Simulation summary

At the DFT (LDA) level, triclinic Mg4ZnSTeSe3 (space group No. 1) (remark: doubtful: it includes the strain energy of another functional's geometry) shows a formation energy from the elements of -1.1 eV atom⁻¹.
At the rVV10 level, an isolated sheet of monoclinic Mo2VSe5Te (space group No. 8) (1-layer slab) shows a formation energy from the elements of -0.4 eV atom⁻¹.
At the DFT-PBEsol level, orthorhombic strontium iodide (SrI2) (space group No. 61) shows a formation energy from the elements of -1.9 eV atom⁻¹. When it is measured, the formation enthalpy is -558.1 kJ/mol (298 K).
At the PET-OMat-S (machine-learned potential) level, tetragonal Mg4In5Ga intermetallic (space group No. 123) shows a formation energy from the elements of -0.1 eV atom⁻¹.